{"compound": "AlAs", "space_group": "F-43m", "system": "Si on As's site at the Al core of the 90° Shockley partial, Burgers vector 1/6⟨112⟩, line along ⟨110⟩, glide plane (111), core structure: glide set, with the double-period reconstruction, one defect per 16.1 Å of line", "method": "DFT-r2SCAN", "distance from Si to its nearest atom (at the core, charge +1) [Å]": 2.40, "Löwdin charge of Si (at the core, charge +1) [e]": -0.32, "distance of its best site from the core's centre (charge +1) [Å]": 0.3, "excess Voronoi volume of its best site in the clean core (charge +1) [%]": 2.1}
{"compound": "InP", "space_group": "F4̄3m", "system": "Si_In at the P-core Lomer edge dislocation, Burgers vector 1/2⟨110⟩, line along ⟨110⟩, glide plane (001), core structure: 5/7 ring, one defect per 16.7 Å of line", "method": "DFT-r2SCAN", "remark": "the crystal between the cell's cores is strongly sheared", "distance from Si to its nearest atom (at the core, charge +1) [Å]": 2.24, "Löwdin charge of Si (at the core, charge +1) [e]": 0.51, "distance of its best site from the core's centre (charge +1) [Å]": 4.7, "excess Voronoi volume of its best site in the clean core (charge +1) [%]": -8.1}